| formula | symmetry | case | functional | remark | work function Φ [eV] |
|---|---|---|---|---|---|
| GePb2 | I-4m2 | (100) surface, 9.3 Å film | PW91 | - | 3.75 |
| MoTaN2 | P-3m1 | (10-10) facet, 5.0 Å thick film | optB88-vdW | - | 4.83 |
| RuGe | Pm-3m | (110) surface, 12.7 Å film | r²SCAN+rVV10 | - | 4.86 |
| InBi2SbTe3Se3 | - | neutral In_{Te} defect (next to 2 Bi, 2 In and 2 Sb) in a sheet, 20-atom simulation cell | PBE+D3 | doubtful | 4.78 |
| Ti5C2N3 | C2/m | (100) facet, 10.1 Å thick film | DFT (PBEsol) | - | 3.21 |
| MnPSeS2 | - | sheet | DFT (PBEsol) | not the ground state | 4.99 |
| Ru2LaP2 | I4/mmm | (101) facet, 3.8 Å thick film | DFT (PBE) | - | 4.45 |
| Co2W2BAs | Pmn2_1 | (100) facet, 6.8 Å thick film | DFT (LDA) | - | 5.02 |